Computed values

Compound & Symmetry & Method & Remark & Result \\
\hline
KCuBr$_3$ & P2$_1$/c & hybrid DFT (HSE06) & - & calculated direct band gap 2.16 eV \\
TiIrGe & P$\bar{6}$m2 & DFT (r2SCAN) & - & elastic stiffness constant C$_{11}$ 383 GPa; elastic stiffness constant C$_{12}$ 241 GPa; elastic stiffness constant C$_{13}$ 73.4 GPa; elastic stiffness constant C$_{33}$ 354 GPa; elastic stiffness constant C$_{44}$ 63.4 GPa \\
NaGa$_3$O$_2$F$_6$ & P$\bar{3}$m1 & DFT (r2SCAN) & - & magnitude of C$_Q$(Ga) 53.6 MHz; frequency of the uppermost Ga NQR line 26.8 MHz; main component V$_{zz}$ of the EFG tensor at O -6.62 ×10²¹ V/m²; electric field gradient asymmetry η at the oxygen nucleus 0.00; magnitude of C$_Q$(O) 4.10 MHz; frequency of the uppermost O NQR line 1.23 MHz \\
CoNi15Al4 & P4/mmm & DFT (r2SCAN) & - & average QTAIM charge of Co 0.25 e; average QTAIM charge of Ni -0.56 e; average QTAIM charge of Al 2.05 e \\
Ce$_2$AuP$_3$ & Pnma & DFT (r2SCAN) & - & D(E$_F$) with spin-orbit interaction 0.38 per eV per atom \\
SrNi$_5$Sb$_2$ & Immm & DFT (r2SCAN) & - & nearest-neighbour spacing d(Ni–Ni) 2.37 Å; NN Ni–Sb separation 2.45 Å; NN Sr–Ni separation 3.19 Å \\
Sr2CeThN4 & P2/m & DFT (r2SCAN) & - & ⟨V$_{Bader}$⟩(Sr) 17.8 Å³; ⟨V$_{Bader}$⟩(Ce) 17.3 Å³; ⟨V$_{Bader}$⟩(Th) 19.2 Å³; ⟨V$_{Bader}$⟩(N) 17.4 Å³ \\
InTeF & P2$_1$/m & r²SCAN+rVV10 & - & bulk elastic modulus 25 GPa \\
Co$_3$Ge & Fm$\bar{3}$m & DFT (r2SCAN) & - & imaginary dielectric function ε$_2$ (interband only) at 0.5 eV 6.7; imaginary dielectric function ε$_2$ (interband only) at 0.75 eV 7.7; imaginary dielectric function ε$_2$ (interband only) at 1 eV 13; imaginary dielectric function ε$_2$ (interband only) at 1.25 eV 6.4; imaginary dielectric function ε$_2$ (interband only) at 1.5 eV 16; imaginary dielectric function ε$_2$ (interband only) at 2 eV 30 \\
Tl4OIBr & P21/m & r²SCAN+rVV10 & - & NN Tl–O separation 2.29 Å; NN Tl–Br separation 3.24 Å; NN Tl–I separation 3.47 Å \\
Pt6Al2B & Fm-3m & DFT (r2SCAN) & - & D(E$_F$) with spin-orbit interaction 0.38 per eV per atom; cohesion energy calculated with SO coupling 5.47 eV per atom \\
Ca3Ga4Si2 & C2/m & DFT (r2SCAN) & - & V/N 21.9 Å3/atom \\
Ca5Pt4Au & P4/mmm & DFT (r2SCAN) & metallic, and in good metals electrons carry most of the heat & ratio of bulk to shear moduli (K/G) 2.24; longitudinal elastic wave velocity (v$_l$) 3.56 km s⁻¹; shear sound velocity 1.88 km s⁻¹; Debye-averaged speed of sound 2.10 km s⁻¹; T$_{Debye}$ 226 K; minimum lattice thermal conductivity 0.53 W/mK \\
C$_{17}$H$_{18}$N$_2$O & P2$_1$ & r²SCAN+rVV10 & - & heat of formation -0.07 eV per atom \\
MgMnSe$_2$ & Pna2$_1$ & r²SCAN+rVV10 & - & ⟨V$_{Bader}$⟩(Mg) 6.8 Å³; ⟨V$_{Bader}$⟩(Mn) 15.2 Å³; ⟨V$_{Bader}$⟩(Se) 39.8 Å³ \\
Sc$_4$Ru$_2$In$_5$ & P2/m & DFT (r2SCAN) & - & reflectance at 450 nm 51 %; reflectance at 550 nm 54 %; reflectance at 633 nm 57 %; reflectance at 650 nm 58 % \\
CsKNaF$_3$ & P2$_1$/m & DFT (r2SCAN) & - & heat of formation -2.88 eV per atom \\
Ga$_2$CrVO$_6$ & R3 & r²SCAN+U & - & mean Cr spin magnetic moment including the spin polarization it induces 3 μ_B; mean V spin magnetic moment including the spin polarization it induces 2 μ_B \\
Cs$_3$HfF$_7$ & Cm & r²SCAN shifted to the HSE06 gap & - & n$_∞$ 1.50; ion-clamped dielectric constant 2.26; index of refraction n for 589 nm light 1.51; birefringence in the long-wavelength limit 0.002; birefringence value (Δn) at λ = 589 nm 0.002; Abbe's number 86 \\
YCo2CmO6 & Pmc21 & r²SCAN+U & - & calculated energy gap 1.25 eV \\
HfNb$_2$Ge & Cmcm & DFT (r2SCAN) & - & occupation n_4p per Ge atom 3.0; centre of gravity of the occupied Ge 4p states with respect to the Fermi energy -3.23 eV \\
C$_{38}$H$_{30}$N$_2$O$_2$ & P$\bar{1}$ & r²SCAN+rVV10 & - & V/N 9.4 Å3/atom \\
Ba$_5$Ge$_2$Si & I4/mcm & DFT (r2SCAN) & - & electronic density of states at the Fermi level N(E$_F$) 0.35 per eV per atom \\
IrPdPt2 & P4/mmm & DFT (r2SCAN) & - & occupation n_5d per Ir atom 7.9; centre of gravity of the occupied Ir 5d states with respect to the Fermi energy -3.62 eV; occupation n_4d per Pd atom 9.2; centre of gravity of the occupied Pd 4d states with respect to the Fermi energy -2.75 eV; occupation n_5d per Pt atom 8.9; centre of gravity of the occupied Pt 5d states with respect to the Fermi energy -3.72 eV \\